First-principles data

According to LDA, rock-salt CaO [Fm-3m] (+2% biaxial strain in the (110) plane) has a strain energy of 8.560 meV per atom and an average in-plane stress (σxx + σyy)/2 (tensile > 0) of 5.075 GPa. According to r²SCAN, ordered ZrTa₀.₅Nb₀.₅O₄F [#3] (+2.25% biaxial strain in the (001) plane, other dimensions held) has a strain energy of 15.53 meV per atom and an average in-plane stress (σxx + σyy)/2 (tensile > 0) of 7.822 GPa. According to CHGNet 0.3.0 (machine-learned potential), chalcopyrite AgInS2 [I-42d] (+4.5% shear strain between [100] and [001]) has a strain energy of 0.969 meV per atom and a shear stress component of 0.283 GPa. At the Stillinger-Weber (force field) level, ordered Cd₀.₄Hg₀.₆S₀.₆Se₀.₄ [#44] (-2.4% biaxial strain in the (001) plane) shows a strain energy of 8.433 meV per atom and an average in-plane stress (σxx + σyy)/2 (tensile > 0) of -2.197 GPa.